DFT results

SSeSn2 (Pmc21); r²SCAN+rVV10; compression modulus: 32 GPa